crystal  symmetry  theory  result
Sc2Mo2Ge2C  #12  DFT-r2SCAN  average QTAIM atomic volume of Sc 11.2 Å³; average QTAIM atomic volume of Mo 17.0 Å³; average QTAIM atomic volume of Ge 22.3 Å³; average QTAIM atomic volume of C 14.2 Å³
Nd2B8O15  #13  DFT-r2SCAN  average QTAIM atomic volume of Nd 15.9 Å³; average QTAIM atomic volume of B 1.1 Å³; average QTAIM atomic volume of O 11.4 Å³